α-cristobalite SiO2(101) with 4.9 single silanols per nm², surface O atom (bonded to Si, and to Si of the adsorbate; 0.4 Å below the adsorbate-free surface's top heavy atom) beside the adsorbed product of the step O-SiCl3* + NH3 → O-SiCl2(NH2)* + HCl (earlier: SiCl4 binds at O-H and loses Cl as HCl), coverage 0.61 per nm² / r2SCAN ΔSCF on r2SCAN+rVV10 geometries (remark: its lab check passed, but had no case like this; the product may have lower forms) / oxygen 1s ionisation energy referred to the adsorbate-free surface's vacuum level after calibration against a single measured line 538.25 eV / E$_B$(O 1s) − E$_B$(substrate O 1s) 0.28 eV / initial-state O 1s chemical shift referenced to the substrate signal 0.30 eV / O 1s final-state shift vs. the substrate line -0.02 eV